DFT results

[hybrid DFT (HSE06)] Pt3CoFe2(001) in P2/m, 13.0 Å film: computed electronic band gap = 0.00 eV
[SevenNet-0 (machine-learned potential)] Ag2ThNa2Se4 in C2/m: compression modulus = 26 GPa
[r2SCAN+D3(BJ)-ATM] IrNb8 in Fmmm: DOS near EF (about ±0.4 eV) = 0.822 states/eV per atom
[optB88-vdW] PdCa3Ba in P6_3/mmc: computed electronic band gap = 0.00 eV
[rVV10] SrBi2O4 in C2/m, Ca substituting for Bi (site 2 of 2), 1 in 8: total spin moment ms of the cell = 1 μ_B, maximum local spin moment = 0.284 μ_B
[hybrid DFT (HSE06)] PtZrGe(11-20) in P6_3mc, 8.6 Å film: E_vac − EF = 4.45 eV
[PET-OMAD-S (machine-learned potential)] PtPd3Ge2 in C2/c, point defect Sb_Ge, 1 in 8: substitution energy E_sub = 0.34 eV
[PBEsol+DMFT] Cr4MnMgSe8 in F-43m: largest persistent d-electron local moment in the paramagnet = 4.749 μ_B, largest instantaneous d-electron local moment = 4.778 μ_B